First-principles data

Al(C2H5)Cp adsorbed on Al/Cu-terminated η2-CuAl(001) (axes b < c < a) by rev-vdW-DF2 => d_min(Al–Cu), adsorbate Al to surface Cu 2.29 Å, shortest bond from adsorbate Al to surface Al 2.96 Å, d_min(C–Al), adsorbate C to surface Al 2.02 Å, longest Al-C bond length in the adsorbate 2.43 Å, longest C–C bond in the adsorbed species 1.56 Å
Al(CH3CH(CH2)CH3)2Cl adsorbed on Al/Cu-terminated θ-CuAl2(101) by rev-vdW-DF2 => d_min(Al–Cu), adsorbate Al to surface Cu 2.50 Å, shortest bond from adsorbate Al to surface Al 3.11 Å, d_min(Cl–Al), adsorbate Cl to surface Al 2.27 Å, longest Al-C bond length in the adsorbate 2.00 Å, longest C–C bond in the adsorbed species 1.54 Å, Al–Cl bond length in the adsorbate 2.52 Å